DFT results

Compound; Case; Method; Remark; Result
transition state of the gas-phase ligand exchange MoH2(EtCp)2 + SiH2Cl2 → MoH(EtCp)2Cl + SiH3Cl; singlet reaction channel; ωB97X-D3(BJ); -; "Mo···H separation in the bond undergoing cleavage 2.28 Å; breaking-bond Mo-H MBO 0.17; Si···Cl separation in the bond undergoing cleavage 2.42 Å; breaking-bond Si-Cl MBO 0.56; Mo-Cl distance (forming bond) 3.12 Å; Mayer's bond order for the nascent molybdenum-chlorine bond 0.30"
the gas-phase protolysis MoHF5 + H2 → MoH2F4 + HF; -; ωB97X-D3(BJ); a species has a lower, rearranged form; "length of the new molybdenum–hydrogen bond in the first reaction product 1.64 Å; MBO of the newly formed Mo–H bond in product 1 0.93; charge on Mo in the first product from Hirshfeld population analysis 0.96 e"